| Compound | System | Theory | Remark | Result |
|---|---|---|---|---|
| a-SiO₂ slab with 4.1 surface OH per nm² | MoOCl4 adsorbed on a full inhibitor layer of acetic acid (bound by AcOH + OH* → C2H3O2* + H2O; 3.4 per nm²), in-plane cell area 1.45 nm² | transition-state theory on r²SCAN+rVV10 | not checked against measurements; one patch of a glass that a learned potential made; the slab has a lower form; with estimated vibrations | Arrhenius activation energy of molecular desorption (400 °C) 1.05 eV; log10 of the prefactor of molecular desorption in s⁻¹ (400 °C) 18.1; log10 of the rate constant of molecular desorption in s⁻¹ (250 °C) 7.9; log10 of the rate constant of molecular desorption in s⁻¹ (400 °C) 10.2; log10 of the rate constant of molecular desorption in s⁻¹ (550 °C) 11.6 |
| pristine W(110) | methoxytrimethylsilane adsorbed, in-plane cell area 1.13 nm² | transition-state theory on r²SCAN+rVV10 | - | Arrhenius activation energy of molecular desorption (250 °C) 1.00 eV; log10 of the prefactor of molecular desorption in s⁻¹ (250 °C) 18.2; log10 of the rate constant of molecular desorption in s⁻¹ (150 °C) 6.3; log10 of the rate constant of molecular desorption in s⁻¹ (250 °C) 8.6; log10 of the rate constant of molecular desorption in s⁻¹ (350 °C) 10.1; log10 of the rate constant of molecular desorption in s⁻¹ (450 °C) 11.2 |
| a-Al₂O₃ slab with 7.2 surface OH per nm² | MoO2Br2 adsorbed on a full inhibitor layer of bis(dimethylamino)dimethylsilane (bound by SiMe2(NMe2)2 + H* → SiC4H12N* + C2H7N; 1.8 per nm²), in-plane cell area 1.11 nm² | transition-state theory on HSE06-D3(BJ)//r²SCAN+rVV10 | not checked against measurements; one patch of a glass that a learned potential made; the slab has a lower form; with estimated vibrations | Arrhenius activation energy of molecular desorption (400 °C) 1.47 eV; log10 of the rate constant of molecular desorption in s⁻¹ (250 °C) 3.4; log10 of the rate constant of molecular desorption in s⁻¹ (400 °C) 6.6; log10 of the rate constant of molecular desorption in s⁻¹ (550 °C) 8.6 |
| pristine Ru(0001) | tricarbonyl(1,3-cyclohexadiene)ruthenium adsorbed on a full inhibitor layer of (dimethylamino)trimethylsilane (bound by SiMe3(NMe2) → SiC5H14N* + ½ H2; 1.9 per nm²), less one molecule per cell,, in-plane cell area 1.57 nm² | transition-state theory on rev-vdW-DF2//r²SCAN+rVV10 | not checked against measurements; the inhibitors move aside, over an unknown barrier; with estimated vibrations | Arrhenius activation energy of molecular desorption (250 °C) 3.38 eV; log10 of the rate constant of molecular desorption in s⁻¹ (150 °C) -19.4; log10 of the rate constant of molecular desorption in s⁻¹ (250 °C) -11.7; log10 of the rate constant of molecular desorption in s⁻¹ (350 °C) -6.5 |
| amorphous Si₃N₄ surface with 4.3 NH₂ nm⁻² and 4.3 NH nm⁻² | bis(tert-butylimido)bis(dimethylamido)molybdenum adsorbed on a full inhibitor layer of butanal (bound by butanal → C4H8O*; 0.9 per nm²), in-plane cell area 1.16 nm² | transition-state theory on rev-vdW-DF2//r²SCAN+rVV10 | not checked against measurements; crowded by its periodic images; one patch of a glass that a learned potential made; the slab has a lower form; with estimated vibrations | Arrhenius activation energy of molecular desorption (250 °C) 0.98 eV; log10 of the rate constant of molecular desorption in s⁻¹ (150 °C) 8.0; log10 of the rate constant of molecular desorption in s⁻¹ (250 °C) 10.3; log10 of the rate constant of molecular desorption in s⁻¹ (350 °C) 11.8 |